First-principles data

* hydroxylated m-ZrO2(-111) surface (4.5 bridging OH/nm²), HfCl4 adsorbed on a full inhibitor layer of ethanol (bound by EtOH + OH* → C2H5O* + H2O; 4.5 per nm²), less one molecule per cell,, lateral cell area 1.33 nm², under 10 Pa of gas: transition-state theory on HSE06-D3(BJ)//r2SCAN+rVV10 (remark: not checked against measurements; with estimated vibrations) log10(equilibrium coverage) of the molecularly adsorbed species at 250 °C, as a fraction of sites and with reactions neglected 0.0
* amorphous SiO2 with an areal OH density of 4.1 groups/nm², reaction O-H* + O-Hf(NEtMe)3* → (O)2Hf(NEtMe)2* + HNEtMe (later ligand exchange; following O-H* + Hf(NEtMe)4 → O-Hf(NEtMe)3* + HNEtMe; the grafted Hf is bonded to one O of the surface), 1.45 nm² surface cell: HSE06-D3(BJ)//r2SCAN+rVV10 (remark: not checked against measurements; may be largely strain; one patch of a glass that a learned potential made) ΔE_rxn (separated products) -0.10 eV, ΔE(ads. products), pre-desorption reaction energy -0.64 eV, product desorption energy 0.53 eV
* β-Si3N4 (P63/m), Al on Si's site, charge -1, no free-carrier scattering, 1e20 defects/cm³, averaged over directions: r2SCAN + T-matrix and Boltzmann transport (remark: this method missed its lab check on dopants that give free carriers; the defect's scattering is probably a little low; this method makes the pure crystal's conductivity far too high) κ_lat at room temperature with the defect modeled as a pure force-constant perturbation 162 W m⁻¹ K⁻¹
* B-Nb2O5 (C2/c), interstitial Si, in the growth that favours it most, with chemical potentials relative to the elements of -2.67 eV for Si: r2SCAN with HSE06 band edges (remark: a lower state may be missing; not checked against measurements) E_f(q = +4, EF = E_VBM) -11.82 eV, defect formation energy at mid-gap -3.70 eV
* LaCl3 (10-10), top La atom (originally bonded to 8 Cl), 1.96 nm² surface cell: r2SCAN+rVV10 QTAIM charge of the La atom 2.14 e, shortest La–surface bond length 2.87 Å
* the gas-phase protolysis MoO2Cl2 + H2O2 → MoO2(OOH)Cl + HCl: ωB97X-D3(BJ) new Mo–O bond length in the first product 1.92 Å, Mo–O Mayer bond order in the first product (new bond) 1.05, Hirshfeld partial charge on the Mo atom of the first product 0.92 e, distance between the newly bonded H and Cl atoms in the second product 1.28 Å, H–Cl Mayer bond order in the second product (new bond) 0.99
* 5-atom Rh cluster on TiN(111), with a full layer of O in the places of the next N, and H on one O in three: r2SCAN+rVV10 (remark: an idealized termination; this method missed its lab check; reactions weren't searched for, so a lower one may exist) relative energy of the surface-bond-cleaving geometry versus the lowest-lying intact geometry -1.63 eV
* a-Al2O3 slab with 7.2 surface OH per nm², reaction O-H* + Mo(PhEt)2 → O-Mo(PhEt)(PhEt·H)* (Mo(PhEt)2 = bis(ethylbenzene)molybdenum), lateral cell area 2.22 nm², under 10 Pa of gas: transition-state theory on r2SCAN+rVV10 (remark: this method missed its lab check on sticking probabilities; a lower path may exist; one patch of a glass that a learned potential made; other bonds change too; the product can fall back, so it assumes a further step that takes 1 s; the slab has a lower form) log10 of the site-normalised net rate (s⁻¹) at 150 °C, parallel reactions not considered -5.7, log10 of the site-normalised net rate (s⁻¹) at 250 °C, parallel reactions not considered -7.6, log10 of the site-normalised net rate (s⁻¹) at 350 °C, parallel reactions not considered -8.9, log10 of the site-normalised net rate (s⁻¹) at 450 °C, parallel reactions not considered -9.9
* zircon-type ZrSiO4, substitutional Mg on the Zr site (Mg_Zr): r2SCAN with HSE06 band edges + a polaron self-interaction correction (remark: a charge may not be stable; such peaks were too low in GaN) emission peak energy for radiative electron capture in charge state -1 3.80 eV
* free-standing pristine monolayer h-BN, at 6% biaxial tension: r2SCAN+rVV10 top filled electronic level, measured from the vacuum level -6.24 eV, lowest unoccupied molecular orbital (LUMO) energy with respect to vacuum -1.36 eV
* N on O's site in amorphous In-Ga-Zn oxide (In:Ga:Zn = 1:2:1), at an O site originally bonded to Ga at 1.95 Å, Ga at 1.98 Å, Zn at 2.03 Å, In at 2.16 Å, Fermi level at the conduction band minimum, against ½N2 and ½O2: DD-PBE0 (remark: a learned potential made the glass; not checked against measurements, and a related check on crystals missed; one site in one model) energy required to form the defect in charge state +1 5.80 eV, energy required to form the defect in charge state -1 2.91 eV
* wz-AlN with a cation-site Sc concentration of 8.33%, (0001) film, +2% biaxial strain, one Al44Sc4N48 SQS: DFT (r2SCAN) (remark: not checked against measurements) static dielectric constant in the c-plane, strain-clamped 8.56, ε∥(0) for E ∥ c at fixed strain 10.63
* Rh(Me-amd)(CO)2-based thermal ALD of rhodium on rhodium (111) with Al(CH3)3 as the second reactant, doses: 10 Pa for 2 s then 100 Pa for 10 s, with 5 s purges, Me-amd: N,N'-dimethylacetamidinate: a mean-field microkinetic model on optB88-vdW//rev-vdW-DF2 (worse than guessing on published processes) (remark: this model missed its lab check; the model has no sink for the precursor's carbon, so any that stays limits growth; unlimited, CVD-like growth from an endless supply of gas, with solid AlN favoured) net Rh deposition per ALD cycle at 300 °C 3.1 atoms/nm²
* near-interface N dangling bond back-bonded to two Si and one Ga for Si3N4 on polar GaN faces, 1.5 Å into the amorphous Si3N4 from interface 1, the Ga face, (0001), of GaN against Si3N4, total charge 0, reaction: N-H → bare N + H on a nearby anion: HISS (remark: one path at one site in one model; not checked against measurements) forward energy barrier 0.49 eV, barrier height for the reverse reaction 0.38 eV, energy difference between final and initial states, E_f − Ei 0.12 eV
* wurtzite GaN alloyed with Sr and Ge at 8.33% and 8.33% of the cation sites, respectively, cell and ions relaxed to zero stress, one Ga40Sr4Ge4N48 SQS cell, single ferroelectric domain: DFT (LDA) (remark: not checked against measurements; the atoms moved further after the cell was relaxed, which leaves some stress) piezoelectric tensor component e33 1.09 C/m², piezoelectric tensor component e31 -0.34 C/m², piezoelectric tensor component e15 -0.37 C/m², piezoelectric modulus e31,f of a laterally clamped film -0.68 C/m²
* a bilayer of WSSe (Se-W-S from the bottom) on MoSSe (S-Mo-Se from the bottom) with its upper layer shifted 7/12 of the cell's long diagonal from AbA AcA stacking, sites lettered from the bottom, anions in capitals, strained to a common lattice, AbA BaB is at 1/3: r2SCAN+rVV10 (remark: not checked against measurements) total energy minus that of the AbA BaB stacking sequence 26.81 meV per unit cell, vertical separation between the closest atomic planes of neighboring layers 3.453 Å, electrostatic potential offset between vacuum plateaus (top minus bottom) 51.5 mV
* P21/c Hf0.25Zr0.75O2 with 6.25% of the cations replaced by Ba, charge-balanced by O vacancies at 3.12% site concentration, unstressed, disorder represented by a single Zr23Hf7Ba2O62 quasirandom cell: r2SCAN+rVV10 effective coordination number of O 3.3, mean bond distance of O to its bonded neighbours 2.137 Å
* Sr-doped tetragonal (P42/nmc) ZrO2 with Sr on 9.38% of cation sites and compensating vacancies on 4.69% of O sites, unstressed, disorder represented by a single Zr29Sr3O61 quasirandom cell: r2SCAN+rVV10 (remark: the tetragonal cell is distorted, and is tetragonal only on average; nearer to cubic than to tetragonal) cell volume per cation 34.23 Å3
* the reaction SiCH3* → CH3* + Si* on Si-terminated NbSi2(10-12): RPBE//rev-vdW-DF2 (remark: not checked against measurements) reaction energy at infinite separation of the adsorbed species 0.33 eV
* amorphous Ga2O3, O atom (neighbours Ga at 1.85 Å (which has 4 O), Ga at 1.85 Å (4 O), Ga at 2.05 Å (4 O); 2.84 Å from the defect) at an O vacancy (charge +1; the missing O was bonded to 3 Ga; nearest metals Ga at 1.8 Å, Ga at 1.9 Å, Ga at 2.6 Å, Ga at 3.1 Å and Ga at 3.5 Å): DFT (r2SCAN) (remark: a learned potential made the glass; this form is never the stable one in HSE06) spin-up minus spin-down s-electron count in the atomic PAW sphere 0.010 electrons, spin-up minus spin-down p occupancy of the atom's PAW sphere 0.052 electrons
* gas-phase DEA channel Ti(NH3) + e⁻ → Ti⁻ + NH3: CCSD(T)//ωB97X-D3(BJ) (remark: not checked against measurements) reaction threshold energy from thermochemistry at 0 K 0.73 eV
* zinc-blende Si0.5Ge0.5, B–H complex (B_Ge–H_i), an ordered alloy, charge 0, C3v symmetry, local vibrational mode: the 5th highest of 6, 2-fold degenerate, in a phonon gap: DFT (r2SCAN) (remark: its lab check passed, but had no case like this) Δω_harm (H→D at the defect) -8.5 1/cm, H/D wavenumber ratio in the harmonic approximation on deuteration of the defect 1.031, Δω_harm (¹¹B→¹⁰B at defect B) 1.6 1/cm
* In substituting for Ga at the 180° domain wall on (10-10) in wurtzite GaN, IDB* (zigzag) domain wall, total defect charge q = 0, one per 99 Å² of wall area, no bowing or kinks during wall motion: HSE06 on r2SCAN+rVV10 geometries (remark: not checked against measurements) energy barrier for the domain wall to step through the defect in the easier direction 3.567 eV, barrier to the wall stepping through the defect in the less favorable direction 3.633 eV, highest overall energy barrier for domain-wall motion past the defect in the easier direction 3.663 eV, overall DW propagation barrier across the defect site (harder direction) 3.670 eV, DW migration barrier, defect-free, same wall area 3.425 eV
* 3-layer WS2 nanosheet with AbA CaC AbA interlayer registry, site order bottom to top, uppercase = anion, symmetric double-gate doping, Tel = 300 K, fixed ions, ΔV = V_vac(top) − V_vac(bottom), each extrapolated to the midplane of the outermost atoms: rev-vdW-DF2 (remark: the same calculation in r2SCAN+rVV10 missed its lab check) electrostatic potential step Δφ at a 2D electron density of 3×10¹³ cm⁻² 0.0 mV